First-principles data

CoAsS (P213), (100) surface, no spin
functional: r2SCAN+rVV10
surface energy: 1.44 J/m²

orthorhombic LiSi₃CN₃ (Cmc2₁)
functional: r²SCAN
mean electron effective mass: 0.49 electron masses

Ni11CuSn2Te2Se2 (P4mm)
functional: r²SCAN
remark: the magnetic order is undecided
largest atomic moment: 0.27 μB
magnetisation: 0.05 T
size of the spin polarisation at Fermi level: 0.00 %
lead of parallel spins over the best other order: -0.2 meV per magnetic atom

α-silver orthovanadate
functional: HSEsol
computed band gap: 2.12 eV

monoclinic NiRh₂Bi₆ (P2₁/c)
functional: r²SCAN
net magnetic moment: 0.00 μB per atom

tetragonal La₃V₂N₆ (I4/mmm)
functional: r²SCAN
formation energy: -1.53 eV per atom

tetragonal Na₂Zn₁₁S₁₂ (P-4m2), gap: HSE06, wavelength: 589, thickness: 500
functional: r2SCAN+rVV10 with independent particles and HSE06's gap
spread of the onset of absorption between polarisations: 0.07 eV
absorption coefficient at 589 nm: 0.00 per μm
limiting solar efficiency of a film 500 nm thick: 2.0 %
electronic permittivity by independent particles: 5.11
Abbe number: 19.4

MgCdZn2S4 (P-4m2)
functional: r²SCAN
density: 3.79 g/cm³
energy above competing phases: 26 meV/atom
cohesive energy: 3.28 eV/atom

orthorhombic indium orthoarsenate (Pbcn)
functional: an optimally tuned hybrid (PBE-based)
tuned share of exact exchange at short range: 26.0 %
spread of the Wannier function that it's tuned on: 0.96 Å²

trigonal Hf₃Ti₆Sn₂C₆Sb₄ (P-31m)
functional: r²SCAN
volume: 17.1 Å³ per atom

orthorhombic Ba₂BiVO₆ (Cmc2₁), (221) surface plane
functional: r²SCAN
surface energy: 0.53 J/m²

Cs3ScTe3 (P-1)
functional: r2SCAN+rVV10
volume: 46.9 Å³ per atom

NbMoTe3I (Pmmn)
functional: r2SCAN+rVV10
shear modulus: 28 GPa
Young's modulus: 67 GPa

monoclinic LiRhSi₂O₆ (C2/c)
functional: r²SCAN
computed least direct gap: 2.19 eV

triclinic Ca₁₄PbGe₁₇O₄₈ (P1)
functional: r²SCAN
formation energy: -2.40 eV per atom

L12 Ni₃Ga
functional: r²SCAN
density: 9.21 g/cm³
energy above competing phases: -23 meV/atom
cohesive energy: 4.48 eV/atom
states at Fermi level: 0.52 per eV per atom